First-principles data

Crystal & Space group & Case & Theory & Remark & Result \\
\hline
amorphous InGaZnO4 & - & O atom (neighbours In at 2.12 Å (which has 4 O), Ga at 2.12 Å (6 O), In at 2.13 Å (6 O), In at 2.42 Å (6 O); 2.21 Å from the defect) at an O vacancy (charge +2; the missing O was bonded to 3 In and 1 Ga; nearest metals In at 2.1 Å, Ga at 2.3 Å, In at 2.5 Å, In at 3.0 Å and Ga at 3.3 Å) & HSE06 ΔSCF on r²SCAN geometries & not checked against measurements; a learned potential made the glass; includes a lasting rearrangement of the glass; without the cell's charged background, about 0.2 eV higher per unit of positive charge & XPS chemical shift ΔE$_{b}$ of the O 1s level relative to its mean in the defect-free film 0.06 eV \\
pristine tungsten (110) substrate & - & C atom (in C6H6N; bonded to H and 2 C, and to W of the surface; C-C 1.46 to 1.47 Å, C-surface W 2.18 Å; one of 3 alike) of the adsorbed product of the step aniline → NHPh* + H* (aniline dissociates at a bond to H), surface coverage 0.88 nm⁻² & r²SCAN+rVV10 & the product may have lower forms & carbon–hydrogen bond length 1.08 Å; z coordinate relative to the highest non-hydrogen atom of the slab without adsorbate 2.3 Å \\
C & Fd-3m & Cl on C's site, charge -1, spin 1, about C2v symmetry, nucleus: C with 3 C at 1.48 to 1.49 Å and 1 Cl at 2.08 Å, with the most spin, mean of 2 alike & DFT-HSE06 & - & ¹³C isotropic hyperfine parameter a$_{iso}$ 90.3 MHz; b(¹³C) (where A∥ = a + 2b) 32.9 MHz; net spin within the atom's Voronoi cell 0.544 electrons; s-projected spin magnetization within the atom's PAW sphere 0.036 electrons; l = 1 component of the spin population in the atom's PAW sphere 0.354 electrons \\
θ-Al2O3 & C2/m & F on O's site, charge 0, spin 1/2, on the O site with 3 Al at a mean 1.79 Å, about Cs symmetry, nucleus: Al with 6 O at 1.87 to 2.00 Å, 3.35 Å from the atom with the most spin, mean of 2 alike & r²SCAN on HSE06 geometries & this charge is never the stable one & ²⁷Al quadrupolar coupling constant -2.72 MHz; net spin within the atom's Voronoi cell 0.005 electrons \\